Computed values

According to r2SCAN, a (0001)-oriented rhombohedral ZrLa₄N₄ surface (R-3m) has a workfunction of 3.67 eV.
At the r2SCAN level, orthorhombic AlErGeO₅ (Pbam) shows a bulk modulus B of 203 GPa.
According to HSE06, orthorhombic In₂PbO₅ (Pnma) has an E_form of -1.20 eV per atom.
According to r2SCAN, the (102) surface of LaCuOS (P4/nmm) has an E_vac − E_VBM of 3.61 eV.
According to r2SCAN, a (111)-oriented B20 MnSi surface has a γ_surf of 2.07 J/m^2.
At the r2SCAN level, a (100)-oriented cubic BiZr₃N surface (Pm-3m) (slab: large) shows a DFT-r2SCAN adsorption energy of atomic hydrogen of -0.56 eV, a DFT-r2SCAN adsorption energy of atomic sulfur of -3.87 eV and a difference in adsorption energies (H minus S) at the r²SCAN level of 3.30 eV.
According to HSE06, rhombohedral ScSb₃Te₆ (R-3m) has a calculated energy band gap of 0.98 eV.
At the HSE06 level, orthorhombic Sc₂SeS₂ (Immm) shows a calculated energy band gap of 2.14 eV.